r2SCAN predicts that an In atom (bonded to 6 O; to 7 O without the defect; 3.45 Å from the defect) at an O vacancy (charge 0; the missing O was bonded to 2 In and 2 Zn; nearest metals In at 2.1 Å, Zn at 2.1 Å, Zn at 2.6 Å, In at 3.2 Å and In at 3.5 Å) in amorphous In-Ga-Zn oxide (In:Ga:Zn = 4:2:3) (remark: such values missed their lab check, which had only other elements; a learned potential made the glass; it may ionize in a larger cell; includes a lasting rearrangement of the glass) has a ¹¹⁵In nuclear quadrupole coupling constant (C_Q) of 136 MHz and an EFG tensor asymmetry of 0.89.
LAK on r2SCAN geometries predicts that an In atom (bonded to 5 O at 2.04 to 2.26 Å) in non-crystalline In–Ga–Zn oxide with [In]:[Ga]:[Zn] = 1:1:4 (defect-free, melt-quenched sample 2) (remark: such values missed their lab check, which had only other elements; a learned potential made the glass) has a ¹¹⁵In nuclear quadrupole coupling constant (C_Q) of -257 MHz.